First-principles data

We ran r2SCAN meta-GGA on GdMg3N3 [P63/mmc] (remark: the magnetic order is undecided) and found that its net magnetic moment μ is 1.00 μB/atom.

When Mg₂Sc₂Te₅ [P6₃/mmc, no. 194] is calculated with r²SCAN+rVV10, the volume per atom is 28.3 A^3/atom.

When LiCu3Co6O12 [P-31m] is calculated with r2SCAN meta-GGA, the mean specific surface energy of the Wulff polyhedron is 0.68 J m⁻², the percentage area of the main crystallographic form in the equilibrium habit is 60 %, the equilibrium morphology flatness is 3.26, the elongation of the crystal's equilibrium form is 1, the Wulff shape sphericity Ψ is 0.72 and the formation energy at a particle size of 5 nm is -1.144 eV per atom.

We ran r2SCAN meta-GGA on the (001) surface of MgTe2O5 [Pbcn] and found that its VBM depth below vacuum is 5.29 eV.

When Zn18Ga3Al20As19S20 [Cm] is calculated with r²SCANh, the calculated energy gap is 0.93 eV.

When NiRhGe2 [Pmn21] is calculated with r2SCAN meta-GGA, the ΔH_f is -0.42 eV per atom.

We ran r2SCAN meta-GGA on TaW₂MoTcO₁₅ [R3c, no. 161] and found that its volume per atom is 13.3 A^3/atom.

When hydrogen in an interstitial position (Hᵢ) in K₄NbAlAs₄ [I222, no. 23] is calculated with the study of a defect in HSE06 (with r²SCAN+rVV10's lattice and size correction), the donor level below the CBM (HSE06) is 0.57 eV, the acceptor transition level of the defect above the valence band maximum (HSE06) is 0.79 eV, the distance of the deepest charge transition level from the closer band edge, calculated with HSE06 is 0.57 eV and the HSE06 defect formation energy of interstitial hydrogen in the +1 charge state (Fermi level at the VBM, H₂ gas reservoir) is 0.89 eV.